crystal & system & theory & remark & shortest N-Ga bond distance [Å] & largest bond length d(N–Ga) [Å] & N–Ta(ads) bond length [Å] \\
\hline
pristine GaN (10$\bar{1}$0) facet & surface N atom (bonded to 3 Ga, and to Ta of the adsorbate; 0.1 Å above the adsorbate-free surface's top heavy atom; one of 2 alike) beside intact adsorbed TaCl5, θ = 1.01 nm⁻² & r2SCAN+rVV10 & partly dissociated, with a bond stretched by over 18% & 1.96 & 2.04 & 2.05 \\